{"formula": "CuTlO2", "sg": "P6_3/mmc", "xc": "PBEsol", "remark": "doubtful: the average over energy may be far from the value at the Fermi level itself, and can even change the other way", "N(E) within ~0.2 eV of E_F [states/eV per atom]": 0.685}
{"formula": "PdPtCo2", "sg": "P4/mmm", "case": "+1% uniaxial strain along [001], other dimensions held", "xc": "HSE06", "N(E) within ~0.2 eV of E_F [states/eV per atom]": 0.457, "spin polarization P close to the Fermi level [%]": -53.58, "maximum local spin moment [Bohr magnetons]": 2.381}